First-principles data

Compound	Space group	Functional	Frequency of the lowest Γ-point optical mode (negative values denote imaginary frequencies) [cm⁻¹]
orthorhombic InAl₂As₃	Imm2	DFT (PBEsol)	64.70
rhombohedral Co₃IrSi₄	R3	GFN1-xTB (tight binding)	123.4